First-principles data

With r²SCAN with HSE06 band edges, we obtain for the P(i) defect in zinc-blende Ge0.5Si0.5 an E(0/+) - E_VBM of 0.53 eV, an E_CBM - E(0/+) of 0.57 eV, an E(−/0) - E_VBM of 0.56 eV and an E_CBM - E(−/0) of 0.54 eV.

With r²SCAN+rVV10 with HSE06 band edges, we obtain for the Fe(Li) defect in LiBaAs (P-6m2, no. 187) a no-phonon line energy for hole trapping by the defect in charge state 0 of 1.01 eV, a reorganisation energy λ for hole capture by a centre of charge 0 of 0.28 eV, an average phonon energy ⟨ħω⟩ for hole trapping at a defect of charge 0 of 20 meV, a S (Huang–Rhys, lower bound) for h⁺ capture at q = 0 of 13.9, a classical barrier for nonradiative hole capture in charge state 0 of 0.48 eV and a peak emission energy Eem for hole capture at charge 0 (if radiative) of 0.73 eV.

Calculations on Ca2MnO4 (I41/acd) with r²SCAN+U yield a volume of 11.5 A^3/atom.

Calculations on the BaLaPd4Sn2 (10-11) surface (P-6m2, no. 187) (terminated by Sn over Pd) with r2SCAN meta-GGA yield a work function Φ of 3.75 eV.

Calculations on the Ba3TiO5 (112) surface (I4/mcm, no. 140) (terminated by half a plane of Ba over O) with r2SCAN meta-GGA yield a mean tensile surface stress (τ11 + τ22)/2 of -0.1 N/m.

With r2SCAN meta-GGA, we obtain for YNi4In (F-43m) a formation energy per atom of -0.36 eV atom⁻¹.

Calculations on the N(P) defect in CdAsP (I2_12_12_1, no. 24) (at the chemical potential limit most favorable to the defect) with r²SCAN with HSE06 band edges yield an E_form at the VBM (q = +2) of 2.50 eV, an E_form at the VBM (q = +1) of 3.31 eV, an E_form at the VBM (q = 0) of 2.33 eV and an E_form at the VBM (q = -1) of 4.14 eV.

With r²SCAN+rVV10 with HSE06 band edges, we obtain for the Si(Se) defect in olivine-type Ca2SiSe4 (8d site (0.17, 0.54, 0.26), growth conditions most favorable to the defect) (remark: further charges may be stable) an E_form at the VBM (q = -2) of 8.91 eV.

With r2SCAN meta-GGA, we obtain for the Th6Mg23 (100) surface (Fm-3m, no. 225) (terminated by half a plane of Mg over Th) a γ_surf of 0.95 J/m^2.

With r2SCAN meta-GGA, we obtain for the YPS (100) surface (Pnma, no. 62) (terminated by P over YS, from the bulk band edges) a conduction band minimum below the vacuum level of 3.92 eV.

Calculations on the Mg(Sc) defect in ScTaO4 (Pnc2, no. 30) with r²SCAN with HSE06 band edges (remark: further charges may be stable) yield an E(0/+) - E_VBM of 0.78 eV, an E_CBM - E(0/+) of 4.46 eV, an E(−/0) - E_VBM of 0.97 eV and an E_CBM - E(−/0) of 4.27 eV.

With r²SCAN+rVV10 with HSE06 band edges, we obtain for the I(Te) defect in Cs2Te2 (Pbam, no. 55) an E(0/+) - E_VBM of 0.58 eV, an E_CBM - E(0/+) of 1.25 eV, an E(−/0) - E_VBM of 0.90 eV and an E_CBM - E(−/0) of 0.93 eV.

Calculations on a N(i)-Sn(Hf) pair in monoclinic HfO2 with PBE0 (remark: Sn_Hf–N_i(+5) may not be converged) yield an E(3+/5+) - E_VBM of 0.63 eV.

With r2SCAN meta-GGA, we obtain for Sn4O(PO4)2 (P2_1/c, no. 14) a formation energy per atom of -1.91 eV atom⁻¹.

Calculations on tetragonal Zn2TiO4 with r²SCAN with HSE06 band edges yield a p-type limit of EF − EV of 1.95 eV and an EC − EF at the n-type dopability limit of 0.46 eV.

Calculations on the SrGa4 (112) surface (I4/mmm, no. 139) (terminated by Ga over SrGa2) with r2SCAN meta-GGA yield an outward relaxation of surface Ga atoms relative to the slab center of -0.13 Å.

Calculations on the ThRhSi3 (001) surface (I4mm, no. 107) (terminated by Th over Si) with r2SCAN meta-GGA yield a work function Φ of 2.73 eV.

With r2SCAN meta-GGA, we obtain for the CsMgH3 (10-14) surface (R-3m, no. 166) (terminated by half a plane of Mg2H2 over 2 H, from the bulk band edges) a conduction band minimum below the vacuum level of 1.72 eV.

With r2SCAN meta-GGA, we obtain for interstitial P diffusion in zircon-type HfSiO4 (-1 charge state) (remark: this method missed its lab check) an activation energy for migration along [0 0 1] of 0.94 eV.

With r²SCAN+U, we obtain for the CaMoO3 (100) surface (P2_1/c, no. 14) (terminated by CaO over O, from the bulk band edges) an IP of 2.82 eV.

Calculations on the Sr6Mg7H26 (010) surface (C2/m, no. 12) (terminated by half a plane of Mg2H16 over Sr6Mg5H10, from the bulk band edges) with HSE06 hybrid DFT yield an IP of 5.88 eV.

Calculations on the Ni(In) defect in CdInAsS (R3m, no. 160) with r²SCAN+rVV10 with HSE06 band edges yield an E_ZPL (electron capture, initial charge 0) of 0.48 eV, a lattice relaxation energy for electron capture by the 0 charge state of 0.20 eV, an average phonon energy for electron capture in charge state 0 of 21 meV, a Huang–Rhys factor S (lower bound, electron capture, q = 0) of 9.2, a classical electron capture barrier for charge state 0 of 0.10 eV and an Eem (radiative e⁻ capture, initial charge 0) of 0.28 eV.

Calculations on the Ho(Au) defect in AuPS4 (P-1, no. 2) (1h position, fractional coordinates 0.5, 0.5, 0.5) with r²SCAN+rVV10 with HSE06 band edges yield a N_unpaired (excluding 4f, q = +1) of 1, a N_unpaired (excluding 4f, q = 0) of 0.00 and a N_unpaired (excluding 4f, q = -2) of 0.00.

With r2SCAN meta-GGA, we obtain for the CaLaMg (101) surface (P4/nmm, no. 129) (terminated by 2 Mg over CaLa) a work function Φ of 3.30 eV.